Computed values

Calculations on tetragonal Li6O2ClBr in No. 123 (biaxial ε_∥ = -1%, (001) plane) with HSE06@PBE yield a computed min. direct gap of 6.188 eV. Calculations on Pb3SeTe2 in P-3m1 with PBE yield a computed min. direct gap of 0.707 eV. With HSE06@PBE, we obtain for monoclinic ordered Ge0.25Si0.75O2 in No. 5 ((100)-plane biaxial strain: +2%, cell clamped out of plane) a computed min. direct gap of 6.907 eV. Calculations on tetragonal AuCl in No. 138 with HSE06 yield a computed min. direct gap of 2.720 eV.